compound & space group & system & method & remark & formation energy for E$_{F}$ in the middle of the band gap [eV] \\
\hline
BaZn2O3 & Immm & Ba on Zn's site, in the growth that favours it most & r²SCAN with HSE06 band edges & further charges may be stable & 2.89 \\
AlSnSbO$_{6}$ & P-31c & point defect Sn$_\text{Sb}$, in the growth regime where the defect forms most readily & r²SCAN with HSE06 band edges & further charges may be stable & 1.59 \\
Ba5Pt2O9 & P321 & interstitial O, in the growth that favours it most & r²SCAN with HSE06 band edges & further charges may be stable & 0.66 \\
KNaSmTaO$_{5}$ & P4/nmm & point defect K$_\text{Na}$, in the growth regime where the defect forms most readily & r²SCAN with HSE06 band edges & further charges may be stable & 0.62 \\
Sr$_{3}$CaHf$_{4}$O$_{12}$ & Pm & point defect Fe$_\text{Hf}$, 2c site (0.49, 0.25, 0.97), most favorable growth conditions for this defect & r²SCAN with HSE06 band edges & - & -0.02 \\
HfW2O8 & P213 & W on Hf's site, in the growth that favours it most & r²SCAN with HSE06 band edges & - & 0.46 \\
Li$_{7}$TaO$_{6}$ & R3 & point defect W$_\text{Ta}$, in the growth regime where the defect forms most readily & r²SCAN with HSE06 band edges & - & -0.09 \\
KF·2H$_{2}$O & Pmc2$_{1}$ & point defect Ba$_\text{K}$, in the growth regime where the defect forms most readily & r²SCAN+rVV10 with HSE06 band edges & further charges may be stable & 0.55 \\
Ba2LaBiO6 & C2/m & Y on Ba's site, in the growth that favours it most & r²SCAN with HSE06 band edges & - & 1.52 \\
CaV$_{2}$O$_{6}$ & C2/m & point defect Cl$_\text{O}$, 4i, frac. coords. 0.09 0 0.73, growth conditions minimizing the defect's E$_{form}$ & r²SCAN with HSE06 band edges & - & 0.42 \\
scheelite LuNbO$_{4}$ & - & point defect Mg$_\text{Lu}$, in the growth regime where the defect forms most readily & r²SCAN with HSE06 band edges & - & 0.61 \\
baddeleyite-type NbON & P21/c & interstitial Nb, in equilibrium with the phases into which the crystal would decompose & r²SCAN with HSE06 band edges & further charges may be stable & 1.34 \\
ceria (CeO2) & Fm-3m & interstitial W, in the growth that favours it most & r²SCAN with HSE06 band edges & further charges may be stable & -0.66 \\
brookite TiO2 & Pbca & Ta on Ti's site, in the growth that favours it most & r²SCAN with HSE06 band edges & further charges may be stable & -1.42 \\
BaTaF7 & Pa-3 & La atom occupying a Ba lattice site, site 4b at 0.5 0.5 0.5, in the growth that favours it most & r²SCAN with HSE06 band edges & further charges may be stable & -1.91 \\
Ba$_{4}$Bi$_{2}$O & I4mm & point defect O$_\text{Bi}$, at (0, 0, 0.53) on Wyckoff site 2a, growth optimized to form this defect & r²SCAN+rVV10 with HSE06 band edges & - & 1.04 \\
Zn$_{3}$In$_{2}$Se$_{6}$ & R3 & point defect In$_\text{i}$, in the growth regime where the defect forms most readily & r²SCAN+rVV10 with HSE06 band edges & further charges may be stable & 0.72 \\
CaGeO$_{3}$ & P-1 & point defect Al$_\text{Ge}$, 2i, frac. coords. 0.48 0.44 0.81, growth conditions minimizing the defect's E$_{form}$ & r²SCAN with HSE06 band edges & further charges may be stable & 1.47 \\
ZnO & - & point defect Re$_\text{Zn}$, in the growth regime where the defect forms most readily & r²SCAN with HSE06 band edges & - & 0.70 \\
Mg$_{2}$CdO$_{3}$ & P-3m1 & point defect Fe$_\text{Mg}$, in the growth regime where the defect forms most readily & r²SCAN with HSE06 band edges & - & -0.67 \\
AgNb$_{3}$O$_{8}$ & Ibam & point defect Cl$_\text{O}$, 8j, frac. coords. 0.01 0.17 0, atomic μ fixed by the host's decomposition phases & r²SCAN with HSE06 band edges & further charges may be stable & 1.72 \\
Zr$_{3}$TiO$_{8}$ & I-42m & point defect Nb$_\text{Ti}$, in the growth regime where the defect forms most readily & r²SCAN with HSE06 band edges & further charges may be stable & -1.01 \\
Zn$_{3}$BeO$_{4}$ & Pmn2$_{1}$ & point defect Zn$_\text{Be}$, in the growth regime where the defect forms most readily & r²SCAN with HSE06 band edges & - & 0.27 \\
CdSe & P6$_{3}$mc & point defect Gd$_\text{Cd}$, at (0, 0, 0) on Wyckoff site 2a, growth optimized to form this defect & r²SCAN+rVV10 with HSE06 band edges & further charges may be stable & 0.44 \\
BaTi$_{4}$O$_{9}$ & Pmmn & point defect K$_\text{Ba}$, in the growth regime where the defect forms most readily & r²SCAN with HSE06 band edges & - & 0.16 \\
Li$_{4}$WO$_{5}$ & P-1 & point defect Ta$_\text{W}$, in the growth regime where the defect forms most readily & r²SCAN with HSE06 band edges & - & 0.18 \\
Ta$_{2}$O$_{3}$(TeO$_{3}$)$_{2}$ & P2$_{1}$/c & point defect Te$_\text{Ta}$, 4e (0.37, 0.0, 0.6), under optimal growth conditions for forming this defect & r²SCAN with HSE06 band edges & - & 0.41 \\
tetragonal scheelite BiVO$_{4}$ & - & point defect Pb$_\text{Bi}$, in the growth regime where the defect forms most readily & r²SCAN with HSE06 band edges & - & 0.29 \\
La2ScAlO6 & P21/c & Mg on Sc's site, in the growth that favours it most & r²SCAN with HSE06 band edges & - & -0.99 \\
C$_{12}$H$_{16}$CaK$_{2}$N$_{12}$O$_{16}$ & C2/m & point defect N$_\text{O}$, 8j, frac. coords. 0.2 0.15 0.68, atomic μ fixed by the host's decomposition phases & r²SCAN+rVV10 with HSE06 band edges & - & 1.42 \\
CuNb13O33 & C2/m & Ti on Nb's site, site 4i at 0.29 0 0.87, in the growth that favours it most & r²SCAN with HSE06 band edges & further charges may be stable; By its imaginary polar vibration the perfect crystal would distort at 0 K, and these numbers are for the undistorted form & 0.43 \\
Sr$_{6}$SnO$_{8}$ & Fm-3m & point defect Sb$_\text{Sn}$, in the growth regime where the defect forms most readily & r²SCAN with HSE06 band edges & further charges may be stable & -1.11 \\